First-principles data

diamond (C), substitutional boron atom neighboring a substitutional magnesium atom, q = +1, C3v by PBEsol at r²SCAN's lattice → mean separation of the defect's boron atom from 3 neighbouring carbon atoms 1.527 angstrom